| formula | symmetry | system | method | remark | result |
|---|---|---|---|---|---|
| a shorted capacitor of wurtzite Al0.67Sc0.33N (0001) between Mo(110) electrodes | - | 8 cation planes thick, ordered alloy with zigzag chains of the rarer cation, bcc Mo strained to fit the film, abrupt single-domain model, with Ru in place of the metal of the electrode's first plane at its top interface, polarized away from the top interface | PBEsol on r2SCAN+rVV10 geometries | not checked against measurements; an electrode reconstructed | change of the top interface's conduction-band barrier relative to the unmodified interface 0.47 eV |
| the reaction H2O* → OH* + H* on Mo(110) precovered with 1.7 PhEt per nm² | - | 1.75 nm² cell, PhEt: ethylbenzene | harmonic transition-state theory on r2SCAN+rVV10//rev-vdW-DF2 | the same calculation in rev-vdW-DF2 missed its lab check on clean surfaces' barriers; the search may have missed a lower arrangement of the layer | log10(kf/s⁻¹) at 200 °C 9.2; log10(kf/s⁻¹) at 300 °C 9.8; log10(kf/s⁻¹) at 400 °C 10.2; log10 of the backward rate constant in site⁻¹ s⁻¹ at 300 °C and unit coverages -3.5 |
| P-doped amorphous SiO2 (PSG) with eight Si atoms for every P atom (simulation cell Si₃₂P₄O₇₄) | - | reaction P-O + HBr → P-Br + H-O of one molecule with one P-O bond, at one 1.56 Å bond picked as typical, with the attacked P bonded to 4 O, and the leaving O to 1 P and 1 Si at an angle of 127° to the bond | r2SCAN+rVV10 | the glass is a bond-switching model | zero-point shift in the energy of the molecular precursor state at the bond (free gas and empty glass as reference) 0.04 eV; ZPE(products) − ZPE(free reactant molecule) − ZPE(empty glass) 0.13 eV |
| cubic Y₂O₃ | Ia-3 | F_{O}, net spin 1 μB at charge 0 and 0 μB at charge -1, in a metastable form at charge -1 | HISS | a lower electronic state was found; the host also self-traps holes; such values missed their lab check | vertical transition energy for radiative hole capture, initial charge state -1 5.31 eV |
| α-cristobalite SiO₂(101) with 4.9 single silanols per nm² after addition of 3.7 HF per nm² | - | recoil ejection of HF from the surface, kick along the outward normal to the group HF as a whole, which has no covalent bonds to the surface and whose F lies 0.45 Å below the highest atom, 1.63 nm² cell at 0 K | RPBE on r2SCAN geometries | not checked against measurements | ΔE for removal of neutral HF to infinity (all atoms frozen) 0.94 eV |
| amorphous indium-gallium oxide (3:1 In:Ga) | - | Ga atom (with a share of the trapped electrons; neighbours O at 1.84, 1.85 and 2.01 Å; nearest metal In at 2.68 Å; 1.64 Å from the defect) at an O vacancy (charge 0; the missing O was bonded to 2 In and 1 Ga; nearest metals In at 1.6 Å, Ga at 1.6 Å, In at 2.3 Å, In at 3.2 Å and Ga at 3.5 Å) | HSE06 ΔSCF on r2SCAN geometries | not checked against measurements; a learned potential made the glass | Ga 2p XPS binding energy shift vs. the mean over Ga atoms in the defect-free film -0.33 eV |
| amorphous SiO₂ containing one OH for every six silicon atoms (simulated as Si₃₆O₇₅H₆) | - | reaction Si-OH + H2S → Si-SH + H2O of one molecule with one Si-OH bond, mean over 3 typical bonds | r2SCAN on r2SCAN+rVV10 geometries | the same calculation in r2SCAN+rVV10 missed its lab check on reaction energies; the glass is a bond-switching model | reaction energy ΔE (from the isolated molecule and bare glass, byproduct released as gas, negative if favorable) 0.85 eV |
| the Ti adatom on Si-terminated C49 TiSi2(110) | - | top atoms shifted to the lowest form found in the cut's own cell | RPBE | the same calculation in r2SCAN missed its lab check on pure metals' adatoms; its lowest form is Si vacancy plus Ti on Si's site plus 2 × Si adatom; a lower path may exist; a lower form of the defect may exist; uses lower magnetic states in which it wasn't relaxed; another, rearranged cut of this plane is lower; this form of the face wouldn't be stable in equilibrium | barrier height for migration crosswise to [001] 1.51 eV; activation energy for diffusion perpendicular to [001] (formation + migration), stoichiometric crystal at 300 °C 2.14 eV; ETS − E(unreconstructed defect) for migration across [001] 1.25 eV |